MoV$_3$S$_5$Se$_3$ (P3m1, trigonal) was studied in HSE06+D3(BJ), where its magnetic moment per atom equals 0.2 μB per atom.
MnTe (Cmc21) (+0.8% uniaxial strain along [100]) was studied in r2SCAN meta-GGA, where its magnetic moment per atom equals 0.0 μB per atom.